Relaxed structures from a DFT study of these cases, among others:
- the reaction HCl(g) → HCl(surface, split or whole) on AlN(10-10), with one NH2 on each top Al and one H on each top N, after adsorbing 1.1 HCl per nm²
- the removal of one surface atom as NH3(g) on AlN(10-10), with one NH2 on each top Al and one H on each top N, after adsorbing 1.1 HCl per nm²
- the reaction HCl(g) → HCl(surface, split or whole) on AlN(10-10), with one NH2 on each top Al and one H on each top N, after adsorbing 2.2 HCl per nm²
- the removal of one surface atom as NH3(g) on AlN(10-10), with one NH2 on each top Al and one H on each top N, after adsorbing 2.2 HCl per nm²
- the reaction HCl(g) → HCl(surface, split or whole) on AlN(10-10), with one NH2 on each top Al and one H on each top N, after adsorbing 4.3 HCl per nm²
- the removal of one surface atom as AlCl3(g) on AlN(10-10), with one NH2 on each top Al and one H on each top N, after adsorbing 4.3 HCl per nm²
- the removal of one surface atom as NH3(g) on AlN(10-10), with one NH2 on each top Al and one H on each top N, after adsorbing 4.3 HCl per nm²
- the reaction HCl(g) → HCl(surface, split or whole) on AlN(10-10), with one NH2 on each top Al and one H on each top N, after adsorbing 6.5 HCl per nm²

They can include metastable forms and reference structures, such as a clean host or a free molecule. Learned potentials proposed many of the starting structures, and made any amorphous part.

The starting surface (Al48H36N60), relaxed in r2SCAN+rVV10 with the first 72 atoms held:
144
Lattice="10.556 0 0 -4.6852 8.7729 0 0 0 34" pbc="T T F"
H 1.182 0.505 2
H 3.919 1.971 2
H 6.657 3.428 2
H -1.161 4.895 2
H 1.577 6.352 2
H 4.315 7.818 2
H 2.739 0.37 2.476
H 5.476 1.83 2.475
H 8.215 3.294 2.476
H 0.396 4.754 2.475
H 3.135 6.218 2.476
H 5.872 7.679 2.476
N 1.778 0.233 2.77
N 4.515 1.695 2.77
N 7.253 3.156 2.77
N -0.566 4.62 2.77
N 2.173 6.081 2.771
N 4.91 7.544 2.77
H 8.093 1.277 3.665
H 0.274 2.738 3.665
H 3.012 4.201 3.665
H 5.75 5.662 3.665
H -2.068 7.125 3.665
H 0.67 8.586 3.665
Al 1.391 0.721 4.49
Al 4.128 2.183 4.49
Al 6.866 3.645 4.49
Al -0.952 5.107 4.49
Al 1.786 6.569 4.49
Al 4.524 8.031 4.49
N 8.298 0.921 4.607
N 0.48 2.384 4.607
N 3.218 3.846 4.607
N 5.956 5.308 4.607
N -1.863 6.77 4.607
N 0.875 8.232 4.607
N 3.023 0.95 5.423
N 5.761 2.412 5.423
N -2.057 3.875 5.423
N 0.681 5.337 5.423
N 3.418 6.799 5.423
N -4.4 8.261 5.423
Al 6.633 0.752 5.457
Al 9.371 2.214 5.457
Al 1.553 3.676 5.457
Al 4.29 5.138 5.457
Al 7.028 6.6 5.457
Al -0.79 8.062 5.457
Al 0.003 0.001 7.213
N 6.924 0.212 7.232
Al 2.741 1.463 7.213
N -0.894 1.674 7.232
Al 5.479 2.925 7.213
N 1.843 3.136 7.232
Al -2.339 4.387 7.213
N 4.581 4.598 7.232
Al 0.398 5.849 7.213
N -3.237 6.06 7.232
Al 3.136 7.311 7.213
N -0.499 7.522 7.232
Al 5.278 0.001 8.131
N 1.648 0.213 8.116
Al 8.016 1.463 8.131
N 4.386 1.676 8.116
Al 0.198 2.925 8.131
N 7.124 3.138 8.116
Al 2.936 4.387 8.131
N -0.694 4.6 8.116
Al 5.673 5.849 8.131
N 2.043 6.062 8.116
Al -2.145 7.311 8.131
N 4.781 7.524 8.116
Al 1.369 0.732 9.905
N 8.295 0.944 9.92
Al 4.107 2.194 9.905
N 0.477 2.407 9.921
Al 6.845 3.656 9.905
N 3.215 3.869 9.921
Al -0.973 5.118 9.906
N 5.952 5.331 9.921
Al 1.764 6.58 9.905
N -1.866 6.793 9.921
Al 4.502 8.042 9.906
N 0.872 8.255 9.921
Al 6.65 0.732 10.823
N 3.015 0.943 10.804
Al -1.168 2.194 10.823
N 5.753 2.405 10.804
Al 1.57 3.656 10.823
N -2.066 3.867 10.804
Al 4.307 5.118 10.823
N 0.673 5.33 10.805
Al -3.511 6.58 10.823
N 3.41 6.791 10.805
Al -0.773 8.042 10.823
N -4.408 8.254 10.805
Al 10.542 0.021 12.58
N 6.932 0.219 12.613
Al 2.723 1.483 12.579
N -0.886 1.681 12.613
Al 5.461 2.945 12.579
N 1.851 3.143 12.613
Al 8.199 4.407 12.579
N 4.589 4.606 12.614
Al 0.381 5.869 12.58
N -3.229 6.068 12.614
Al 3.119 7.331 12.58
N -0.491 7.53 12.614
N 1.651 0.19 13.431
N 4.388 1.653 13.427
N 7.126 3.114 13.428
N -0.692 4.577 13.427
N 2.047 6.039 13.431
N 4.784 7.501 13.429
Al 8.037 1.451 13.546
Al 0.218 2.915 13.545
Al 2.957 4.374 13.548
Al 5.694 5.839 13.546
Al -2.123 7.299 13.548
Al 0.614 8.764 13.545
H 1.446 0.543 14.374
H 4.182 2.009 14.369
H 6.921 3.466 14.372
H -0.899 4.934 14.369
H 1.842 6.39 14.375
H 4.579 7.86 14.37
N 8.426 0.961 15.265
N 0.594 2.438 15.271
N 3.347 3.877 15.265
N 6.076 5.353 15.268
N -1.732 6.803 15.265
N 0.989 8.287 15.271
H 9.386 1.111 15.561
H 1.556 2.559 15.568
H 4.307 4.025 15.56
H 7.038 5.477 15.565
H -0.773 6.957 15.56
H 1.951 8.408 15.569
H 7.825 1.224 16.035
H -0.001 2.737 16.033
H 2.749 4.143 16.036
H 5.482 5.637 16.036
H -2.333 7.064 16.036
H 0.395 8.59 16.032

The surface at one coverage (Al48ClH37N60), relaxed in r2SCAN+rVV10 with the first 72 atoms held:
146
Lattice="10.556 0 0 -4.6852 8.7729 0 0 0 34" pbc="T T F"
H 1.182 0.505 2
H 3.919 1.971 2
H 6.657 3.428 2
H -1.161 4.895 2
H 1.577 6.352 2
H 4.315 7.818 2
H 2.739 0.37 2.476
H 5.476 1.83 2.475
H 8.215 3.294 2.476
H 0.396 4.754 2.475
H 3.135 6.218 2.476
H 5.872 7.679 2.476
N 1.778 0.233 2.77
N 4.515 1.695 2.77
N 7.253 3.156 2.77
N -0.566 4.62 2.77
N 2.173 6.081 2.771
N 4.91 7.544 2.77
H 8.093 1.277 3.665
H 0.274 2.738 3.665
H 3.012 4.201 3.665
H 5.75 5.662 3.665
H -2.068 7.125 3.665
H 0.67 8.586 3.665
Al 1.391 0.721 4.49
Al 4.128 2.183 4.49
Al 6.866 3.645 4.49
Al -0.952 5.107 4.49
Al 1.786 6.569 4.49
Al 4.524 8.031 4.49
N 8.298 0.921 4.607
N 0.48 2.384 4.607
N 3.218 3.846 4.607
N 5.956 5.308 4.607
N -1.863 6.77 4.607
N 0.875 8.232 4.607
N 3.023 0.95 5.423
N 5.761 2.412 5.423
N -2.057 3.875 5.423
N 0.681 5.337 5.423
N 3.418 6.799 5.423
N -4.4 8.261 5.423
Al 6.633 0.752 5.457
Al 9.371 2.214 5.457
Al 1.553 3.676 5.457
Al 4.29 5.138 5.457
Al 7.028 6.6 5.457
Al -0.79 8.062 5.457
Al 0.003 0.001 7.213
N 6.924 0.212 7.232
Al 2.741 1.463 7.213
N -0.894 1.674 7.232
Al 5.479 2.925 7.213
N 1.843 3.136 7.232
Al -2.339 4.387 7.213
N 4.581 4.598 7.232
Al 0.398 5.849 7.213
N -3.237 6.06 7.232
Al 3.136 7.311 7.213
N -0.499 7.522 7.232
Al 5.278 0.001 8.131
N 1.648 0.213 8.116
Al 8.016 1.463 8.131
N 4.386 1.676 8.116
Al 0.198 2.925 8.131
N 7.124 3.138 8.116
Al 2.936 4.387 8.131
N -0.694 4.6 8.116
Al 5.673 5.849 8.131
N 2.043 6.062 8.116
Al -2.145 7.311 8.131
N 4.781 7.524 8.116
Al 1.372 0.733 9.908
N 8.301 0.95 9.917
Al 4.106 2.196 9.907
N 0.478 2.404 9.923
Al 6.842 3.655 9.907
N 3.214 3.868 9.927
Al -0.976 5.116 9.903
N 5.951 5.328 9.925
Al 1.77 6.572 9.912
N -1.877 6.789 9.918
Al 4.508 8.045 9.906
N 0.872 8.253 9.919
Al 6.657 0.733 10.804
N 3.019 0.944 10.809
Al -1.165 2.195 10.824
N 5.751 2.406 10.816
Al 1.564 3.658 10.827
N 8.486 3.864 10.806
Al 4.303 5.124 10.827
N 0.659 5.32 10.784
Al 7.039 6.58 10.825
N 3.428 6.801 10.789
Al -0.78 8.036 10.805
N -4.402 8.258 10.815
Al -0.007 0.028 12.591
N 6.946 0.226 12.587
Al 2.741 1.478 12.591
N -0.884 1.685 12.623
Al 5.45 2.938 12.594
N 1.857 3.128 12.63
Al -2.348 4.413 12.574
N 4.578 4.592 12.636
Al 0.428 5.869 12.587
N 7.309 6.058 12.625
Al 3.095 7.294 12.592
N -0.515 7.514 12.587
N 1.665 0.193 13.44
N 4.423 1.611 13.444
N 7.126 3.122 13.431
N -0.694 4.58 13.42
N 2.024 6.086 13.395
N 4.79 7.516 13.434
Al 0.632 8.703 13.431
Al 8.035 1.444 13.521
Al 2.869 4.491 13.465
Al 5.669 5.842 13.545
Al -2.129 7.283 13.537
Al 0.219 2.924 13.565
H 1.524 0.482 14.412
H 4.217 1.793 14.438
H 7.01 3.415 14.401
H -0.818 4.975 14.36
H 4.55 7.826 14.381
N 8.225 0.954 15.289
N 0.471 2.575 15.327
N -1.775 6.803 15.271
N 0.946 8.233 15.283
N 3.124 4.185 15.367
N 5.717 5.486 15.355
H 0.689 7.257 15.418
H 1.944 8.351 15.498
H 9.173 1.092 15.632
H 3.929 4.783 15.635
H -2.426 6.149 15.689
H 1.266 2.145 15.787
H 3.294 3.241 15.755
H 2.279 4.514 15.826
H 6.114 4.676 15.813
H 5.062 0.032 15.932
H -1.671 7.562 15.941
H 7.624 1.374 15.991
H -0.151 2.926 16.041
H 5.883 6.271 15.973
Cl 3.464 1.3 16.581

The surface at one coverage (Al48Cl2H38N60), relaxed in r2SCAN+rVV10 with the first 72 atoms held:
148
Lattice="10.556 0 0 -4.6852 8.7729 0 0 0 34" pbc="T T F"
H 1.182 0.505 2
H 3.919 1.971 2
H 6.657 3.428 2
H -1.161 4.895 2
H 1.577 6.352 2
H 4.315 7.818 2
H 2.739 0.37 2.476
H 5.476 1.83 2.475
H 8.215 3.294 2.476
H 0.396 4.754 2.475
H 3.135 6.218 2.476
H 5.872 7.679 2.476
N 1.778 0.233 2.77
N 4.515 1.695 2.77
N 7.253 3.156 2.77
N -0.566 4.62 2.77
N 2.173 6.081 2.771
N 4.91 7.544 2.77
H 8.093 1.277 3.665
H 0.274 2.738 3.665
H 3.012 4.201 3.665
H 5.75 5.662 3.665
H -2.068 7.125 3.665
H 0.67 8.586 3.665
Al 1.391 0.721 4.49
Al 4.128 2.183 4.49
Al 6.866 3.645 4.49
Al -0.952 5.107 4.49
Al 1.786 6.569 4.49
Al 4.524 8.031 4.49
N 8.298 0.921 4.607
N 0.48 2.384 4.607
N 3.218 3.846 4.607
N 5.956 5.308 4.607
N -1.863 6.77 4.607
N 0.875 8.232 4.607
N 3.023 0.95 5.423
N 5.761 2.412 5.423
N -2.057 3.875 5.423
N 0.681 5.337 5.423
N 3.418 6.799 5.423
N -4.4 8.261 5.423
Al 6.633 0.752 5.457
Al 9.371 2.214 5.457
Al 1.553 3.676 5.457
Al 4.29 5.138 5.457
Al 7.028 6.6 5.457
Al -0.79 8.062 5.457
Al 0.003 0.001 7.213
N 6.924 0.212 7.232
Al 2.741 1.463 7.213
N -0.894 1.674 7.232
Al 5.479 2.925 7.213
N 1.843 3.136 7.232
Al -2.339 4.387 7.213
N 4.581 4.598 7.232
Al 0.398 5.849 7.213
N -3.237 6.06 7.232
Al 3.136 7.311 7.213
N -0.499 7.522 7.232
Al 5.278 0.001 8.131
N 1.648 0.213 8.116
Al 8.016 1.463 8.131
N 4.386 1.676 8.116
Al 0.198 2.925 8.131
N 7.124 3.138 8.116
Al 2.936 4.387 8.131
N -0.694 4.6 8.116
Al 5.673 5.849 8.131
N 2.043 6.062 8.116
Al -2.145 7.311 8.131
N 4.781 7.524 8.116
Al 1.376 0.734 9.905
N 8.294 0.946 9.915
Al 4.112 2.196 9.911
N 0.48 2.406 9.924
Al 6.839 3.652 9.909
N 3.214 3.867 9.928
Al -0.975 5.119 9.905
N 5.951 5.326 9.922
Al 1.77 6.572 9.914
N -1.873 6.792 9.919
Al 4.503 8.043 9.903
N 0.872 8.252 9.917
Al 6.648 0.727 10.819
N 3.021 0.945 10.811
Al 9.38 2.196 10.802
N 5.752 2.406 10.825
Al 1.568 3.664 10.824
N 8.485 3.869 10.805
Al 4.305 5.123 10.829
N 0.657 5.321 10.797
Al 7.04 6.576 10.814
N 3.427 6.798 10.786
Al -0.77 8.037 10.813
N -4.399 8.255 10.803
Al 10.534 0.026 12.566
N 6.93 0.214 12.595
Al 2.758 1.473 12.592
N -0.897 1.681 12.593
Al 5.466 2.932 12.618
N 1.86 3.124 12.643
Al 8.203 4.401 12.58
N 4.591 4.591 12.63
Al 0.436 5.885 12.607
N 7.314 6.055 12.621
Al 3.085 7.297 12.59
N -0.513 7.519 12.596
N 1.646 0.196 13.426
N 7.141 3.12 13.446
N -0.684 4.582 13.425
N 2.04 6.071 13.394
N 4.782 7.522 13.404
Al 8.016 1.427 13.523
N 4.418 1.617 13.46
Al 0.195 2.919 13.457
Al 2.895 4.49 13.47
Al 5.666 5.855 13.545
Al -2.143 7.304 13.468
Al 0.641 8.694 13.547
H 1.598 0.482 14.41
H 4.205 1.811 14.447
H 7.086 3.395 14.434
H -0.881 4.781 14.413
H 4.615 7.872 14.353
N 8.349 0.94 15.265
N 0.255 2.418 15.316
N 5.719 5.541 15.347
N -1.825 7.023 15.337
N 0.757 8.169 15.294
H -0.385 1.607 15.435
N 3.202 4.181 15.368
H -0.813 7.313 15.473
H 1.435 7.451 15.514
H 7.751 0.189 15.596
H 4.146 4.623 15.55
H -1.967 6.083 15.745
H 1.156 2.147 15.756
H 3.201 3.231 15.779
H 6.44 4.985 15.805
H 8.226 1.689 15.946
H -0.209 3.129 15.906
H 2.525 4.725 15.898
H -2.323 7.691 15.928
H 5.561 6.337 15.956
H 5.318 0.026 16.076
Cl 2.898 1.247 16.437
Cl -2.071 4.108 16.471

The surface at one coverage (Al48Cl4H40N60), relaxed in r2SCAN+rVV10 with the first 72 atoms held:
152
Lattice="10.556 0 0 -4.6852 8.7729 0 0 0 34" pbc="T T F"
H 1.182 0.505 2
H 3.919 1.971 2
H 6.657 3.428 2
H -1.161 4.895 2
H 1.577 6.352 2
H 4.315 7.818 2
H 2.739 0.37 2.476
H 5.476 1.83 2.475
H 8.215 3.294 2.476
H 0.396 4.754 2.475
H 3.135 6.218 2.476
H 5.872 7.679 2.476
N 1.778 0.233 2.77
N 4.515 1.695 2.77
N 7.253 3.156 2.77
N -0.566 4.62 2.77
N 2.173 6.081 2.771
N 4.91 7.544 2.77
H 8.093 1.277 3.665
H 0.274 2.738 3.665
H 3.012 4.201 3.665
H 5.75 5.662 3.665
H -2.068 7.125 3.665
H 0.67 8.586 3.665
Al 1.391 0.721 4.49
Al 4.128 2.183 4.49
Al 6.866 3.645 4.49
Al -0.952 5.107 4.49
Al 1.786 6.569 4.49
Al 4.524 8.031 4.49
N 8.298 0.921 4.607
N 0.48 2.384 4.607
N 3.218 3.846 4.607
N 5.956 5.308 4.607
N -1.863 6.77 4.607
N 0.875 8.232 4.607
N 3.023 0.95 5.423
N 5.761 2.412 5.423
N -2.057 3.875 5.423
N 0.681 5.337 5.423
N 3.418 6.799 5.423
N -4.4 8.261 5.423
Al 6.633 0.752 5.457
Al 9.371 2.214 5.457
Al 1.553 3.676 5.457
Al 4.29 5.138 5.457
Al 7.028 6.6 5.457
Al -0.79 8.062 5.457
Al 0.003 0.001 7.213
N 6.924 0.212 7.232
Al 2.741 1.463 7.213
N -0.894 1.674 7.232
Al 5.479 2.925 7.213
N 1.843 3.136 7.232
Al -2.339 4.387 7.213
N 4.581 4.598 7.232
Al 0.398 5.849 7.213
N -3.237 6.06 7.232
Al 3.136 7.311 7.213
N -0.499 7.522 7.232
Al 5.278 0.001 8.131
N 1.648 0.213 8.116
Al 8.016 1.463 8.131
N 4.386 1.676 8.116
Al 0.198 2.925 8.131
N 7.124 3.138 8.116
Al 2.936 4.387 8.131
N -0.694 4.6 8.116
Al 5.673 5.849 8.131
N 2.043 6.062 8.116
Al -2.145 7.311 8.131
N 4.781 7.524 8.116
Al 1.371 0.731 9.907
N 8.297 0.946 9.921
Al 4.108 2.193 9.908
N 0.476 2.406 9.926
Al 6.847 3.656 9.908
N 3.21 3.866 9.919
Al -0.972 5.118 9.907
N 5.956 5.332 9.917
Al 1.765 6.579 9.908
N -1.867 6.792 9.919
Al 4.503 8.042 9.908
N 0.866 8.252 9.918
Al 6.643 0.732 10.808
N 3.013 0.944 10.808
Al -1.168 2.193 10.825
N 5.753 2.407 10.804
Al 1.568 3.655 10.824
N -2.061 3.867 10.808
Al 4.307 5.121 10.808
N 0.673 5.328 10.808
Al -3.512 6.582 10.821
N 3.411 6.793 10.804
Al -0.778 8.041 10.823
N -4.406 8.258 10.808
Al -0.006 0.011 12.593
N 6.923 0.212 12.583
Al 2.736 1.474 12.594
N -0.886 1.674 12.637
Al 5.461 2.949 12.59
N 1.846 3.132 12.631
Al -2.352 4.408 12.588
N 4.584 4.601 12.584
Al 0.384 5.871 12.589
N -3.227 6.063 12.612
Al 3.122 7.337 12.59
N -0.509 7.516 12.617
N 1.658 0.192 13.429
N 4.398 1.662 13.412
N 7.128 3.12 13.41
N -0.685 4.583 13.425
N 2.052 6.048 13.413
N 4.783 7.508 13.412
Al 8.002 1.451 13.487
Al 0.203 2.926 13.523
Al 2.955 4.392 13.489
Al 5.68 5.834 13.531
Al -2.144 7.301 13.524
Al 0.603 8.759 13.53
H 1.519 0.427 14.424
H 4.185 1.818 14.415
H 7.107 3.41 14.405
H -0.811 4.817 14.421
H 1.827 6.229 14.407
H 4.77 7.772 14.412
N 8.013 1.039 15.324
N 3.283 4.162 15.328
N 5.708 5.444 15.287
N 0.923 8.503 15.283
N 0.468 2.604 15.385
N -1.997 6.939 15.401
H 7.092 0.519 15.488
H 4.223 4.648 15.493
H 8.777 0.467 15.731
H 1.406 2.243 15.671
H 3.345 3.213 15.743
H 6.368 4.809 15.735
H -2.162 5.96 15.708
H 1.099 7.606 15.733
H -0.143 1.905 15.82
H -1.081 7.18 15.788
H 4.998 0.25 15.914
H 7.994 1.912 15.884
H 0.332 3.487 15.912
H 2.565 4.66 15.89
H 5.637 6.251 15.906
H -2.693 7.51 15.91
Cl 3.101 1.294 16.342
Cl 8.256 3.915 16.319
Cl 5.839 8.433 16.347
Cl 0.777 5.579 16.374

The surface at one coverage (Al48Cl6H42N60), relaxed in r2SCAN+rVV10 with the first 72 atoms held:
156
Lattice="10.556 0 0 -4.6852 8.7729 0 0 0 34" pbc="T T F"
H 1.182 0.505 2
H 3.919 1.971 2
H 6.657 3.428 2
H -1.161 4.895 2
H 1.577 6.352 2
H 4.315 7.818 2
H 2.739 0.37 2.476
H 5.476 1.83 2.475
H 8.215 3.294 2.476
H 0.396 4.754 2.475
H 3.135 6.218 2.476
H 5.872 7.679 2.476
N 1.778 0.233 2.77
N 4.515 1.695 2.77
N 7.253 3.156 2.77
N -0.566 4.62 2.77
N 2.173 6.081 2.771
N 4.91 7.544 2.77
H 8.093 1.277 3.665
H 0.274 2.738 3.665
H 3.012 4.201 3.665
H 5.75 5.662 3.665
H -2.068 7.125 3.665
H 0.67 8.586 3.665
Al 1.391 0.721 4.49
Al 4.128 2.183 4.49
Al 6.866 3.645 4.49
Al -0.952 5.107 4.49
Al 1.786 6.569 4.49
Al 4.524 8.031 4.49
N 8.298 0.921 4.607
N 0.48 2.384 4.607
N 3.218 3.846 4.607
N 5.956 5.308 4.607
N -1.863 6.77 4.607
N 0.875 8.232 4.607
N 3.023 0.95 5.423
N 5.761 2.412 5.423
N -2.057 3.875 5.423
N 0.681 5.337 5.423
N 3.418 6.799 5.423
N -4.4 8.261 5.423
Al 6.633 0.752 5.457
Al 9.371 2.214 5.457
Al 1.553 3.676 5.457
Al 4.29 5.138 5.457
Al 7.028 6.6 5.457
Al -0.79 8.062 5.457
Al 0.003 0.001 7.213
N 6.924 0.212 7.232
Al 2.741 1.463 7.213
N -0.894 1.674 7.232
Al 5.479 2.925 7.213
N 1.843 3.136 7.232
Al -2.339 4.387 7.213
N 4.581 4.598 7.232
Al 0.398 5.849 7.213
N -3.237 6.06 7.232
Al 3.136 7.311 7.213
N -0.499 7.522 7.232
Al 5.278 0.001 8.131
N 1.648 0.213 8.116
Al 8.016 1.463 8.131
N 4.386 1.676 8.116
Al 0.198 2.925 8.131
N 7.124 3.138 8.116
Al 2.936 4.387 8.131
N -0.694 4.6 8.116
Al 5.673 5.849 8.131
N 2.043 6.062 8.116
Al -2.145 7.311 8.131
N 4.781 7.524 8.116
Al 1.375 0.733 9.914
N 8.297 0.947 9.916
Al 4.104 2.192 9.909
N 0.477 2.402 9.919
Al 6.84 3.651 9.905
N 3.212 3.866 9.921
Al -0.974 5.119 9.901
N 5.95 5.327 9.925
Al 1.773 6.575 9.913
N -1.871 6.796 9.924
Al 4.508 8.046 9.907
N 0.873 8.253 9.92
Al 6.654 0.728 10.813
N 3.018 0.942 10.828
Al -1.168 2.19 10.812
N 5.749 2.4 10.808
Al 1.563 3.662 10.815
N 8.49 3.864 10.795
Al 4.295 5.122 10.823
N 0.66 5.326 10.783
Al 7.037 6.583 10.811
N 3.431 6.803 10.791
Al -0.769 8.041 10.818
N -4.403 8.259 10.826
Al 10.545 0.016 12.609
N 6.95 0.214 12.594
Al 2.747 1.482 12.617
N -0.888 1.671 12.611
Al 5.45 2.934 12.589
N 1.843 3.124 12.608
Al -2.356 4.411 12.56
N 4.566 4.587 12.622
Al 0.446 5.879 12.59
N 7.314 6.067 12.614
Al 3.099 7.288 12.604
N -0.494 7.528 12.615
N 7.127 3.132 13.392
N -0.69 4.586 13.389
N 2.035 6.078 13.396
N 1.663 0.187 13.48
Al 8.013 1.464 13.513
N 4.432 1.603 13.462
Al 0.2 2.936 13.473
Al 2.867 4.48 13.499
Al 5.665 5.823 13.511
Al -2.127 7.294 13.483
N 4.793 7.501 13.458
Al 0.666 8.711 13.508
H 4.265 1.958 14.412
H 6.962 3.445 14.356
H -0.839 4.902 14.351
H 4.614 7.707 14.447
H 1.552 0.413 14.478
N 8.185 1.282 15.314
N 0.141 2.541 15.33
N 0.979 8.325 15.382
H -0.832 2.173 15.511
Cl 2.991 3.656 15.501
Cl 5.958 5.259 15.551
Cl -1.718 6.749 15.555
H 1.879 7.872 15.575
H 0.767 1.795 15.698
H 0.27 7.673 15.724
H 8.404 0.414 15.8
H 7.453 1.729 15.865
H 5.626 0.372 16.013
H 0.312 3.306 15.988
N 1.54 0.526 16.81
H 2.53 0.34 16.921
H -3.63 8.426 17
Cl 3.751 7.434 17.231
H 1.288 1.192 17.544
Cl 5.594 2.08 17.458
H 3.6 5.323 17.851
H 4.185 3.724 17.967
H 8.577 0.538 18.171
H 7.556 1.869 18.239
H 2.548 4.057 18.305
H 9.273 2.106 18.435
N 3.524 4.421 18.362
Cl 0.516 3.278 18.47
N 8.454 1.481 18.609
H 3.753 4.583 19.338
H 8.362 1.36 19.612

The surface at one coverage (Al48Cl8H44N60), relaxed in r2SCAN+rVV10 with the first 72 atoms held:
160
Lattice="10.556 0 0 -4.6852 8.7729 0 0 0 34" pbc="T T F"
H 1.182 0.505 2
H 3.919 1.971 2
H 6.657 3.428 2
H -1.161 4.895 2
H 1.577 6.352 2
H 4.315 7.818 2
H 2.739 0.37 2.476
H 5.476 1.83 2.475
H 8.215 3.294 2.476
H 0.396 4.754 2.475
H 3.135 6.218 2.476
H 5.872 7.679 2.476
N 1.778 0.233 2.77
N 4.515 1.695 2.77
N 7.253 3.156 2.77
N -0.566 4.62 2.77
N 2.173 6.081 2.771
N 4.91 7.544 2.77
H 8.093 1.277 3.665
H 0.274 2.738 3.665
H 3.012 4.201 3.665
H 5.75 5.662 3.665
H -2.068 7.125 3.665
H 0.67 8.586 3.665
Al 1.391 0.721 4.49
Al 4.128 2.183 4.49
Al 6.866 3.645 4.49
Al -0.952 5.107 4.49
Al 1.786 6.569 4.49
Al 4.524 8.031 4.49
N 8.298 0.921 4.607
N 0.48 2.384 4.607
N 3.218 3.846 4.607
N 5.956 5.308 4.607
N -1.863 6.77 4.607
N 0.875 8.232 4.607
N 3.023 0.95 5.423
N 5.761 2.412 5.423
N -2.057 3.875 5.423
N 0.681 5.337 5.423
N 3.418 6.799 5.423
N -4.4 8.261 5.423
Al 6.633 0.752 5.457
Al 9.371 2.214 5.457
Al 1.553 3.676 5.457
Al 4.29 5.138 5.457
Al 7.028 6.6 5.457
Al -0.79 8.062 5.457
Al 0.003 0.001 7.213
N 6.924 0.212 7.232
Al 2.741 1.463 7.213
N -0.894 1.674 7.232
Al 5.479 2.925 7.213
N 1.843 3.136 7.232
Al -2.339 4.387 7.213
N 4.581 4.598 7.232
Al 0.398 5.849 7.213
N -3.237 6.06 7.232
Al 3.136 7.311 7.213
N -0.499 7.522 7.232
Al 5.278 0.001 8.131
N 1.648 0.213 8.116
Al 8.016 1.463 8.131
N 4.386 1.676 8.116
Al 0.198 2.925 8.131
N 7.124 3.138 8.116
Al 2.936 4.387 8.131
N -0.694 4.6 8.116
Al 5.673 5.849 8.131
N 2.043 6.062 8.116
Al -2.145 7.311 8.131
N 4.781 7.524 8.116
Al 1.374 0.735 9.902
N 8.293 0.94 9.921
Al 4.115 2.196 9.912
N 0.48 2.412 9.917
Al 6.845 3.656 9.91
N 3.219 3.867 9.925
Al -0.978 5.114 9.91
N 5.951 5.329 9.922
Al 1.761 6.579 9.902
N -1.867 6.787 9.923
Al 4.508 8.033 9.915
N 0.864 8.255 9.919
Al 6.647 0.729 10.815
N 3.021 0.945 10.811
Al -1.168 2.192 10.808
N 5.759 2.409 10.823
Al 1.571 3.659 10.81
N 8.487 3.865 10.816
Al 4.308 5.126 10.828
N 0.67 5.328 10.807
Al 7.036 6.583 10.822
N 3.392 6.781 10.784
Al -0.78 8.041 10.811
N -4.386 8.264 10.781
N 6.907 0.201 12.604
Al 2.724 1.477 12.587
N -0.871 1.682 12.59
Al 5.493 2.947 12.613
N 1.852 3.138 12.613
Al 8.19 4.388 12.605
N 4.602 4.599 12.636
Al 0.388 5.868 12.582
N 7.312 6.046 12.622
Al 3.168 7.332 12.589
N -0.503 7.52 12.615
Al 5.837 8.757 12.587
N 1.663 0.185 13.43
N 4.394 1.653 13.429
N -0.683 4.579 13.417
N 2.053 6.033 13.426
N 4.763 7.555 13.36
Al 8.075 1.375 13.493
Al 0.2 2.921 13.485
N 7.166 3.062 13.471
Al 2.953 4.379 13.499
Al 5.619 5.977 13.498
Al -2.151 7.29 13.502
Al 0.593 8.767 13.488
H 1.474 0.465 14.399
H 4.234 1.945 14.399
H -0.841 4.862 14.39
H 1.906 6.333 14.395
H 7.056 3.309 14.471
N 8.317 0.872 15.323
N 5.755 5.714 15.397
Cl -1.93 6.69 15.549
H 7.655 0.143 15.591
H 9.236 0.514 15.595
Cl 0.377 2.446 15.561
Cl 3.254 3.872 15.574
Cl 0.85 8.339 15.594
H 4.852 5.388 15.748
H 6.432 5.049 15.806
H 5.916 6.614 15.876
H 8.096 1.665 15.956
Cl 7.224 3.372 16.781
Cl 5.661 8.209 17.427
H 5.096 2.546 17.748
H -0.93 7.869 17.921
H -1.399 2.898 17.99
H -2.421 8.512 18.015
H -0.498 1.509 18.233
H 4.05 1.33 18.403
N -1.481 8.568 18.406
N 4.577 2.241 18.575
N -0.814 2.392 18.669
H 4.162 7.156 18.686
H 3.883 2.959 18.847
H 0.003 2.966 18.944
Cl 1.993 4.175 19.013
H 2.881 6.114 19.201
H 5.295 2.052 19.294
H 9.108 2.126 19.443
N 3.481 6.938 19.435
H -1.556 8.255 19.369
H 2.948 7.83 19.616
Cl 7.184 1.021 19.969
H 4.001 6.713 20.278
